{"compound": "TeSeO4", "space_group": "Ima2, no. 46", "method": "HSE", "electronic permittivity": 3.95, "lowest optical vibration at Γ [cm⁻¹]": 36, "highest vibration at Γ, with the longitudinal shift [cm⁻¹]": 880}